Calculated properties

diamond cubic Si, single vacancy, q = 0
functional: DFT-r2SCAN
remark: such values missed their lab check; the ground state's spin is unsure; the neighbour's shift is probably too high; one k-point can split like atoms by about 0.3 eV; the frozen core may make Si's shifts 10 to 20% too large
initial-state Si 2p binding-energy shift from the perfect crystal (mean over 3 atoms 2.1 Å from the defect's centre, the lower in value of 2 sorts there): 0.35 eV
initial-state Si 2p binding-energy shift from the perfect crystal (one atom 2.1 Å from the defect's centre, the higher in value of 2 sorts there): 0.53 eV
initial-state Si 2p binding-energy shift from the perfect crystal (mean over 4 atoms 3.6 Å from the defect's centre): 0.23 eV
initial-state Si 2p binding-energy shift from the perfect crystal (mean over 4 atoms 3.8 Å from the defect's centre): -0.06 eV
initial-state Si 2p binding-energy shift from the perfect crystal (mean over 4 atoms 3.9 Å from the defect's centre): -0.11 eV